Crystal	Space group	System	Method	Calculated min. direct gap [eV]
SnGaAlMgAs<sub>4</sub>	#82	at 1 GPa	PBEsol+D3(BJ)	0.947
Zn<sub>7</sub>Se<sub>2</sub>Te<sub>5</sub>	#160	-	PBEsol0+SOC	1.805
RbLiCd3O4	Cm	-	PBEsol	0.775
Li<sub>3</sub>SbS<sub>4</sub>	#215	+0.5% biaxial strain in the (001) plane	HISS	2.966